When the reaction O-H* + MoCl5 → O-MoCl4* + HCl on aminated monoclinic HfO2(001) surface with 3.8 NH2 and 3.8 OH groups per nm² (all in bridging sites) (simulation cell cross-section 1.06 nm²) is calculated with r2SCAN+rVV10 (remark: this method missed its lab check on barriers; the slab has a lower form), the transition-state energy relative to the separated reactants is -1.35 eV and the max ΔE‡ from a minimum on the path is 1.03 eV.

We ran r2SCAN+rVV10 on the reaction HfCp2Me2 → Hf(C5H5)Me2* + C5H5* (HfCp2Me2 = bis(cyclopentadienyl)dimethylhafnium) at a full inhibitor layer of butanethiol (bound by BuSH → C4H9S* + ½ H2; 5.7 per nm²) on clean Ru(0001) (simulation cell cross-section 1.57 nm²) (remark: not checked against measurements; a surface atom is drawn up, over an unknown barrier; from a constrained structure, not a true saddle) and found that its transition-state energy relative to the separated reactants is 6.14 eV and its activation energy from the adsorbed state is 6.70 eV.

We ran rev-vdW-DF2//r2SCAN+rVV10 on the reaction Ru(tmm)(CO)3 → Ru(tmm)(CO)2* + CO (Ru(tmm)(CO)3 = tricarbonyl(trimethylenemethane)ruthenium) at a full inhibitor layer of ethanol (bound by EtOH + OH* → C2H5O* + H2O; 4.5 per nm²) on hydroxylated monoclinic ZrO2(-111), with 4.5 bridging OH per nm² (1.33 nm² cell) (remark: not checked against measurements; a higher saddle may lie on the way; from a constrained structure, not a true saddle; the constraint may raise the top) and found that its transition-state energy relative to the separated reactants is 3.09 eV, its activation energy from the adsorbed state is 3.47 eV and its increase in TS energy caused by the inhibitor, relative to the uninhibited surface, each at its best site is 2.17 eV.

We ran optB88-vdW//r2SCAN+rVV10 on the reaction Ru(dmpd)2 → Ru(dmpd)* + dmpd* (Ru(dmpd)2 = bis(2,4-dimethylpentadienyl)ruthenium) at a full inhibitor layer of aniline (bound by aniline → C6H6N* + ½ H2; 5.4 per nm²) on clean Cu(111) (simulation cell cross-section 1.48 nm²) (remark: not checked against measurements; a surface atom is drawn up, over an unknown barrier; from a constrained structure, not a true saddle) and found that its transition-state energy relative to the separated reactants is 2.45 eV, its activation energy from the adsorbed state is 3.13 eV and its increase in TS energy caused by the inhibitor, relative to the uninhibited surface, each at its best site is 1.69 eV.

When the reaction [C7H5O2]* + MoCl5 → Cl* + [C7H5O2]MoCl4* at a full inhibitor layer of benzoic acid (bound by PhCOOH → C7H5O2* + ½ H2; 2.0 per nm²) on clean W(110) (simulation cell cross-section 1.48 nm²) is calculated with rev-vdW-DF2//r2SCAN+rVV10 (remark: not checked against measurements; from a constrained structure, not a true saddle), the transition-state energy relative to the separated reactants is -0.87 eV and the activation energy from the adsorbed state is 0.55 eV.

When the reaction Si(OH)(OtBu)3 → Si(OH)(OtBu)2* + OtBu* (Si(OH)(OtBu)3 = tris(tert-butoxy)(hydroxy)silane) at a full inhibitor layer of aniline (bound by aniline → C6H6N* + ½ H2; 2.6 per nm²) on clean Mo(110) (simulation cell cross-section 1.54 nm²) is calculated with r2SCAN+rVV10 (remark: not checked against measurements; from a constrained structure, not a true saddle), the transition-state energy relative to the separated reactants is 4.18 eV, the activation energy from the adsorbed state is 5.19 eV and the increase in TS energy caused by the inhibitor, relative to the uninhibited surface, each at its best site is 5.86 eV.

We ran rev-vdW-DF2//r2SCAN+rVV10 on the reaction [C6H5O]* + Ru(tmm)(CO)3 → [C6H5O]Ru(tmm)(CO)2* + CO (Ru(tmm)(CO)3 = tricarbonyl(trimethylenemethane)ruthenium) at a full inhibitor layer of phenol (bound by phenol + OH* → C6H5O* + H2O; 4.1 per nm²), less one molecule per cell, on OH-terminated amorphous SiO2 (4.1 OH nm⁻²) (simulation cell cross-section 1.45 nm²) (remark: not checked against measurements; from a constrained structure, not a true saddle; one patch of a glass that a learned potential made; the slab has a lower form) and found that its transition-state energy relative to the separated reactants is 2.05 eV and its activation energy from the adsorbed state is 2.59 eV.

We ran rev-vdW-DF2//r2SCAN+rVV10 on the reaction [C6H6N]* + NiCp2 → C5H5* + [C6H6N]Ni(C5H5) (NiCp2 = bis(cyclopentadienyl)nickel) at a full inhibitor layer of aniline (bound by aniline → C6H6N* + ½ H2; 4.5 per nm²) on clean TiN (100) facet (simulation cell cross-section 1.78 nm²) (remark: not checked against measurements; a structure isn't fully relaxed; from a constrained structure, not a true saddle) and found that its transition-state energy relative to the separated reactants is 4.17 eV.

We ran optB88-vdW//r2SCAN+rVV10 on the reaction [C4H9S]* + HfCl4 → Cl* + [C4H9S]HfCl3 at a full inhibitor layer of butanethiol (bound by BuSH + OH* → C4H9S* + H2O; 5.8 per nm²) on hexagonal La2O3(0001) surface with a hydroxyl density of 10.0 OH/nm² (simulation cell cross-section 1.20 nm²) (remark: not checked against measurements; a higher saddle may lie on the way; from a constrained structure, not a true saddle; other bonds change too; the slab has a lower form; the surface has many forms, and lower ones may exist) and found that its transition-state energy relative to the separated reactants is 1.98 eV and its activation energy from the adsorbed state is 2.46 eV.

We ran r2SCAN+rVV10 on the reaction N-H* + Hf(NMe2)4 → N-Hf(NMe2)3* + HNMe2 (Hf(NMe2)4 = tetrakis(dimethylamido)hafnium) at a full inhibitor layer of pinacolborane (bound by HBpin + H* → BC6H12O2* + H2; 1.7 per nm²), less one molecule per cell, on amorphous Si3N4 with 4.3 NH2 and 4.3 NH per nm² (1.16 nm² cell) (remark: not checked against measurements; its edge-sharing tetrahedra may be unusually reactive; one patch of a glass that a learned potential made; the slab has a lower form) and found that its transition-state energy relative to the separated reactants is -1.08 eV, its increase in TS energy caused by the inhibitor, relative to the uninhibited surface, each at its best site is -0.17 eV, its reaction energy to the adsorbed products, relative to the separated reactants is -1.21 eV and its reaction energy between isolated reactants and isolated products is -0.57 eV.

We ran optB88-vdW//r2SCAN+rVV10 on the reaction Mo(cht)(CO)2* + H2 → Mo(cht)(CO)(H2)* + CO on Cu2O(100) with 5.6 bridging OH per nm² (a model of copper's native oxide), carrying the product of Mo(cht)(CO)3 → Mo(cht)(CO)2* + CO (simulation cell cross-section 1.43 nm²) (remark: not checked against measurements; an unconfirmed saddle) and found that its transition-state energy relative to the separated reactants is 1.17 eV.

When the reaction [C4H9S]* + HfCl4 → Cl* + [C4H9S]HfCl3 at a full inhibitor layer of butanethiol (bound by BuSH + NH2* → C4H9S* + NH3; 3.4 per nm²) on NH2/H-terminated Si(100)-(2×1) (one of each per dimer, all NH2 on the same side of the dimer row) (simulation cell cross-section 1.18 nm²) is calculated with rev-vdW-DF2//r2SCAN+rVV10 (remark: not checked against measurements; an unconfirmed saddle), the transition-state energy relative to the separated reactants is 0.54 eV and the activation energy from the adsorbed state is 1.30 eV.

We ran optB88-vdW//r2SCAN+rVV10 on the reaction [C4H9S]* + Ru(tmm)(CO)3 → [C4H9S]Ru(tmm)(CO)2* + CO (Ru(tmm)(CO)3 = tricarbonyl(trimethylenemethane)ruthenium) at a full inhibitor layer of butanethiol (bound by BuSH → C4H9S* + H*; 2.5 per nm²) on clean TiC (100) facet (simulation cell cross-section 1.21 nm²) (remark: not checked against measurements; a spectator ligand has slipped on or left its metal; from a constrained structure, not a true saddle) and found that its transition-state energy relative to the separated reactants is 0.94 eV and its activation energy from the adsorbed state is 1.74 eV.

When the reaction O-H* + MoO2Cl2 → O-MoO2Cl* + HCl at a full inhibitor layer of aniline (bound by aniline + OH* → C6H6N* + H2O; 3.6 per nm²) on wurtzite CoO(0001) with 5.7 bridging OH per nm² (a model of cobalt's native oxide) (1.40 nm² cell) is calculated with optB88-vdW//r2SCAN+rVV10 (remark: not checked against measurements; this method nearly closes the oxide's gap), the transition-state energy relative to the separated reactants is -1.35 eV, the activation energy from the adsorbed state is 0.74 eV, the increase in TS energy caused by the inhibitor, relative to the uninhibited surface, each at its best site is 0.08 eV, the reaction energy to the adsorbed products, relative to the separated reactants is -1.84 eV and the reaction energy between isolated reactants and isolated products is -1.33 eV.

We ran optB88-vdW//r2SCAN+rVV10 on the reaction Ru(EtCp)2 → C14H17Ru* + H* (by C-H scission; Ru(EtCp)2 = bis(ethylcyclopentadienyl)ruthenium) on clean Rh(111) (simulation cell cross-section 0.99 nm²) (remark: r2SCAN+rVV10 missed its lab check on barriers; a higher saddle may lie on the way; crowded by its periodic images; its electronic state is in doubt; r2SCAN+rVV10's magnetism here may be an artefact) and found that its transition-state energy relative to the separated reactants is -1.37 eV.

We ran r2SCAN+rVV10 on the reaction MoCl5 → MoCl4* + Cl* at a full inhibitor layer of octylphosphonic acid (bound by OctPO3H2 → OctPO3H2*; 4.5 per nm²) on OH-terminated amorphous Al2O3 (7.2 OH nm⁻²) (simulation cell cross-section 1.11 nm²) (remark: not checked against measurements; from a constrained structure, not a true saddle; one patch of a glass that a learned potential made; the reference layer relaxed to a lower form; the slab has a lower form) and found that its transition-state energy relative to the separated reactants is 4.18 eV, its activation energy from the adsorbed state is 4.76 eV and its increase in TS energy caused by the inhibitor, relative to the uninhibited surface, each at its best site is 5.94 eV.